{"compound": "CuAu-ordered Ga2SbAs", "system": "n-type conduction", "method": "r2SCAN+SOC", "remark": "The undoped crystal's own electrons and holes change the coefficient by 10 μV/K or more up to 10¹⁸ per cm³ at 600 K and up to 10¹⁹ at 900 K, and the second set's often at heavier doping and lower temperature too. Those values hang on the gap, and on giving electrons and holes the same relaxation time. r2SCAN usually makes a gap too narrow. HSE06 gives these bands a gap of 0.47 eV", "Seebeck coefficient at 600 K and a carrier concentration of 1e+18 cm⁻³ [μV/K]": -215, "Seebeck coefficient at 600 K and a carrier concentration of 1e+19 cm⁻³ [μV/K]": -193, "Seebeck coefficient at 600 K and a carrier concentration of 1e+20 cm⁻³ [μV/K]": -86}
{"compound": "γ-Ge3N4", "system": "at a temperature of 600 K", "method": "DFT-r2SCAN", "median free path ℓ of the phonons that carry heat [nm]": 95, "median group velocity of heat-carrying phonons [km s⁻¹]": 5.1, "median τph (heat carriers) [ps]": 17}
{"compound": "ScAlCO", "space_group": "P63mc", "method": "DFT-r2SCAN", "u_rms,∥c(Sc, 298 K) [angstrom]": 0.067, "Sc RMS displacement ⊥ c at 298 K [angstrom]": 0.058, "u_rms,∥c(Al, 298 K) [angstrom]": 0.053, "Al RMS displacement ⊥ c at 298 K [angstrom]": 0.061, "u_rms,∥c(C, 298 K) [angstrom]": 0.066, "C RMS displacement ⊥ c at 298 K [angstrom]": 0.059}
{"compound": "Zr3RhIrIn3", "space_group": "P-6", "method": "DFT-r2SCAN", "phonon cutoff energy [meV]": 30}
{"compound": "PbCl2-type ThS2", "method": "DFT-r2SCAN", "remark": "without LO-TO splitting", "ω_max(Γ) [1/cm]": 334}
{"compound": "Cu2CdSiSeS3", "space_group": "Cm", "method": "r2SCAN+SOC", "remark": "The undoped crystal's own electrons and holes change the coefficient by 10 μV/K or more up to 10¹⁸ per cm³ at 900 K, and the second set's often at heavier doping and lower temperature too. Those values hang on the gap, and on giving electrons and holes the same relaxation time. r2SCAN usually makes a gap too narrow. HSE06 gives these bands a gap of 2.08 eV", "intrinsic conductivity normalised by the scattering time τ along the axis of highest σ at 900 K [×10¹⁸ per Ω m s]": 0.0052, "relaxation-time-normalized conductivity at 900 K (undoped, second-highest principal value) [×10¹⁸ per Ω m s]": 0.0048, "relaxation-time-normalized conductivity at 900 K (undoped, third-highest principal value) [×10¹⁸ per Ω m s]": 0.0042}
{"compound": "HgCdS2", "space_group": "P-4m2", "method": "r2SCAN+rVV10 and r2SCAN", "C11 [GPa]": 88.3, "C12 [GPa]": 43.0, "C13 [GPa]": 57.5, "C33 [GPa]": 71.7, "C44 [GPa]": 21.5, "C66 [GPa]": 7.7}
{"compound": "MgPd2PtO6", "space_group": "Cmmm", "method": "DFT-r2SCAN", "average phonon frequency of the Mg atoms [1/cm]": 233, "average phonon frequency of the Pd atoms [1/cm]": 258, "average phonon frequency of the Pt atoms [1/cm]": 167, "average phonon frequency of the O atoms [1/cm]": 504}
{"compound": "cubic double perovskite BaBiO3", "system": "n-type conduction", "method": "r2SCAN+SOC", "remark": "The undoped crystal's own electrons and holes change the coefficient by 10 μV/K or more up to 10²⁰ per cm³ at 300 K, up to 10²⁰ at 600 K and up to 10²⁰ at 900 K, and the second set's often at heavier doping and lower temperature too. Those values, of which some even have their sign reversed, hang on the overlap, and on giving electrons and holes the same relaxation time. r2SCAN can close a real gap. HSE06 gives these bands a gap of 0.26 eV", "Seebeck coefficient at 900 K and a carrier concentration of 1e+18 cm⁻³ [μV/K]": -7, "Seebeck coefficient at 900 K and a carrier concentration of 1e+19 cm⁻³ [μV/K]": -10, "Seebeck coefficient at 900 K and a carrier concentration of 1e+20 cm⁻³ [μV/K]": -35, "Seebeck coefficient at 900 K and a carrier concentration of 1e+21 cm⁻³ [μV/K]": -52}
{"compound": "Zn3ScGaO6", "space_group": "R3m", "method": "DFT-r2SCAN", "u_rms,∥c(O, 298 K) [angstrom]": 0.079, "O RMS displacement ⊥ c at 298 K [angstrom]": 0.076}
{"compound": "ZnInAlTe4", "space_group": "I-4", "method": "r2SCAN+rVV10 and r2SCAN", "remark": "signs depend on the cell's orientation", "piezoelectric tensor component e14 [C m⁻²]": -0.10, "piezoelectric tensor component e15 [C m⁻²]": 0.05, "piezoelectric tensor component e31 [C m⁻²]": 0.04, "piezoelectric tensor component e36 [C m⁻²]": -0.16}
{"compound": "CaMoF6", "space_group": "R-3", "method": "r2SCAN+U and HSE06", "electronic contribution to the dielectric constant": 2.10, "ε_ion": 3.34, "real part of the refractive index": 1.45, "optical birefringence": 0.016, "sub-bandgap reflectance": 0.034, "electronic part of the polarisability (αel) [Å³ per formula unit]": 8.36}
{"compound": "MgGeO3", "space_group": "P2_1/m", "system": "n-type conduction", "method": "r2SCAN+SOC", "Seebeck coefficient at 600 K and a carrier concentration of 1e+18 cm⁻³ [μV/K]": -464, "Seebeck coefficient at 600 K and a carrier concentration of 1e+19 cm⁻³ [μV/K]": -270, "Seebeck coefficient at 600 K and a carrier concentration of 1e+20 cm⁻³ [μV/K]": -105}
{"compound": "Sr2TmTaO6", "space_group": "P2_1/c", "method": "DFT-r2SCAN", "phonon free energy at 50 K [meV atom⁻¹]": 55, "phonon free energy at 100 K [meV atom⁻¹]": 53, "phonon free energy at 200 K [meV atom⁻¹]": 41, "phonon free energy at 298 K [meV atom⁻¹]": 20, "phonon free energy at 600 K [meV atom⁻¹]": -82, "phonon free energy at 1000 K [meV atom⁻¹]": -274}
{"compound": "Mn2GaCr3Se8", "space_group": "R-3m", "system": "at a temperature of 600 K", "method": "DFT-r2SCAN", "lattice thermal conductivity κL [W/m-K]": 3.3, "isotopically pure lattice thermal conductivity [W/m-K]": 3.3, "κph with boundary scattering for 100 nm grains [W/m-K]": 2.1, "thermal diffusivity of the lattice [mm²/s]": 1.8, "isochoric heat capacity Cv [MJ/(m³ K)]": 1.87, "heat-capacity-weighted mean anharmonic linewidth relative to frequency (%)": 2.1}
{"compound": "CuCoO3", "space_group": "R-3", "method": "r2SCAN+U", "Cu RMS displacement per axis at 298 K [angstrom]": 0.054, "Co RMS displacement per axis at 298 K [angstrom]": 0.048, "O RMS displacement per axis at 298 K [angstrom]": 0.062}
{"compound": "ZnAlBS4", "space_group": "I-4", "method": "DFT-r2SCAN", "remark": "signs depend on the cell's orientation", "piezoelectric tensor component e14 [C m⁻²]": -0.10, "piezoelectric tensor component e15 [C m⁻²]": 0.01, "piezoelectric tensor component e31 [C m⁻²]": 0.05, "piezoelectric tensor component e36 [C m⁻²]": -0.17}
{"compound": "LaAuOS", "space_group": "Cmme", "system": "at a temperature of 600 K", "method": "DFT-r2SCAN", "lattice thermal conductivity κL [W/m-K]": 1.9, "isotopically pure lattice thermal conductivity [W/m-K]": 1.9, "κph with boundary scattering for 100 nm grains [W/m-K]": 1.6, "thermal diffusivity of the lattice [mm²/s]": 0.90, "isochoric heat capacity Cv [MJ/(m³ K)]": 2.06, "heat-capacity-weighted mean anharmonic linewidth relative to frequency (%)": 6.5}
{"compound": "BaAuSeF", "space_group": "Cmme", "system": "holes", "method": "r2SCAN+SOC", "Seebeck coefficient at 900 K and a carrier concentration of 1e+18 cm⁻³ [μV/K]": 587, "Seebeck coefficient at 900 K and a carrier concentration of 1e+19 cm⁻³ [μV/K]": 389, "Seebeck coefficient at 900 K and a carrier concentration of 1e+20 cm⁻³ [μV/K]": 200, "Seebeck coefficient at 900 K and a carrier concentration of 1e+21 cm⁻³ [μV/K]": 96}
{"compound": "Fe3(BO3)F3", "space_group": "P6_3/m", "method": "r2SCAN+U", "averaged Fe self-IFC [N/m]": 177, "averaged B self-IFC [N/m]": 592, "averaged O self-IFC [N/m]": 304, "averaged F self-IFC [N/m]": 112}
{"compound": "Ge3Si13", "space_group": "P1", "method": "HSE06+SOC", "intrinsic S(600 K) along the σ_max axis [μV/K]": -83, "intrinsic S(900 K) along the σ_max axis [μV/K]": -37, "intrinsic thermopower along the second most conductive direction at 600 K [μV/K]": -92, "intrinsic thermopower along the second most conductive direction at 900 K [μV/K]": -32, "zero-doping Seebeck coefficient at 600 K in the third most conductive principal direction [μV/K]": -103, "zero-doping Seebeck coefficient at 900 K in the third most conductive principal direction [μV/K]": -47}
{"compound": "RbVO(PO4)", "space_group": "P2_12_12_1", "method": "r2SCAN+U and HSE06", "remark": "signs depend on the cell's orientation", "piezoelectric tensor component e14 [C m⁻²]": 0.07, "piezoelectric tensor component e25 [C m⁻²]": 0.04, "piezoelectric tensor component e36 [C m⁻²]": 0.07}
{"compound": "Ba7Cr(BO3)6", "space_group": "P-1", "method": "r2SCAN+U", "√⟨u_a²⟩ of Ba at 298 K [angstrom]": 0.100, "root-mean-square displacement of barium atoms along b at 298 K [angstrom]": 0.101, "u_rms,∥c(Ba, 298 K) [angstrom]": 0.101, "√⟨u_a²⟩ of Cr at 298 K [angstrom]": 0.078, "root-mean-square displacement of chromium atoms along b at 298 K [angstrom]": 0.076, "u_rms,∥c(Cr, 298 K) [angstrom]": 0.076}
{"compound": "Y3O2(SeO3)2Cl", "space_group": "Pnma", "system": "at a temperature of 300 K", "method": "DFT-r2SCAN", "intragrain lattice thermal conductivity along a for a grain size of 100 nm [W/m-K]": 1.6, "intragranular κ_lat along the b axis (grain size 100 nm) [W/m-K]": 1.3, "intragranular κ_lat along the c axis (grain size 100 nm) [W/m-K]": 1.5}